Simulation summary

[r²SCAN+rVV10] free-standing (110) slab of monoclinic (P21/c) Hf0.5Zr0.5O2 with 8 cation layers, Hf and Zr in alternate planes, with 1 × (3 O replaced by 2 N) on each face per 38 Å² cell (remark: the same calculation in HSE06 missed its lab check; the k-mesh can miss a band edge): ionisation energy (from the bulk band edge, face with the higher vacuum level) = 6.13 eV, ionisation energy (from the bulk band edge, face with the lower vacuum level) = 5.82 eV
[RPBE] Zn2/Ir(111), unreacted with the surface (remark: the same calculation in r2SCAN+rVV10 missed its lab check): energy of the heaped or upright form less the flat-lying form = 0.74 eV
[r2SCAN] ZB InP, substitutional Pd impurity at the In site (PdIn), net spin 3 μB at charge 0 and 2 μB at charge -1 (remark: the spin is unsure; from an extrapolated curve; such barriers missed their lab check, and real ones can be far lower): classical capture barrier from the configuration-coordinate curves (electron capture at charge 0) = 0.20 eV, classical capture barrier from the configuration-coordinate curves (hole capture at charge -1) = 0.35 eV
[PW6B95-D3(BJ)//ωB97X-D3(BJ)] the gas-phase oxidative addition Rh(Me-amd)(CO)2 + PH3 → RhH(Me-amd)(PH2)(CO)2, Me-amd: N,N'-dimethylacetamidinate (remark: the same calculation in ωB97M-V missed its lab check on activation energies): activation enthalpy at 298 K (from separated reactants, singlet path) = 65.8 kJ/mol